Calculated properties

* MgLaSiO4F (C2/c, #15): r2SCAN+rVV10 heat of formation -3.56 eV/atom
* Cs2N3I (P4/mbm, #127): r2SCAN+rVV10 heat of formation -0.78 eV/atom
* Mg24CrV5O30 (P-1): r2SCAN+U heat of formation -2.83 eV/atom
* Tl3TaS4 (I-43m): r²SCAN heat of formation -0.82 eV/atom
* Nb4MoO13 (Pm): r²SCAN heat of formation -2.67 eV/atom
* AlMoP3O12 (R-3, #148): r²SCAN heat of formation -2.43 eV/atom
* NaCaHO (P21/m): r2SCAN+rVV10 heat of formation -1.77 eV/atom
* Hf2MnOs (Fm-3m): r²SCAN heat of formation -0.39 eV/atom